Formula  Symmetry  Method  Result
NbMnIr$_{2}$  P4/mmm  r2SCAN meta-GGA  interband ε2 (3 eV) 32; interband ε2 (5 eV) 11
BaNiSn$_{3}$  Pmn2$_{1}$  r2SCAN meta-GGA  interband ε2 (0.5 eV) 70; interband ε2 (0.75 eV) 53; interband ε2 (1 eV) 46; interband ε2 (1.25 eV) 42; interband ε2 (1.5 eV) 34; interband ε2 (2 eV) 20
RhPt$_{2}$Cu  P4/mmm  r2SCAN meta-GGA  interband ε2 (3 eV) 12; interband ε2 (5 eV) 4.5
Ca$_{2}$LaAg$_{3}$  P4/mmm  r2SCAN meta-GGA  interband ε2 (0.5 eV) 73; interband ε2 (0.75 eV) 44; interband ε2 (1 eV) 22; interband ε2 (1.25 eV) 13; interband ε2 (1.5 eV) 9.9; interband ε2 (2 eV) 8.2
Sc$_{3}$Sb$_{2}$O$_{2}$  C2/m  r2SCAN meta-GGA  interband ε2 (3 eV) 12; interband ε2 (5 eV) 7.2
Ta$_{2}$BS  P6$_{3}$/mmc  r2SCAN meta-GGA  interband ε2 (3 eV) 11; interband ε2 (5 eV) 12
CaYCu$_{4}$  Imm2  r2SCAN meta-GGA  interband ε2 (0.5 eV) 93; interband ε2 (0.75 eV) 40; interband ε2 (1 eV) 33; interband ε2 (1.25 eV) 29; interband ε2 (1.5 eV) 22; interband ε2 (2 eV) 14
ScNiRhSi2  I-4m2  r2SCAN meta-GGA  interband ε2 (3 eV) 11; interband ε2 (5 eV) 8.2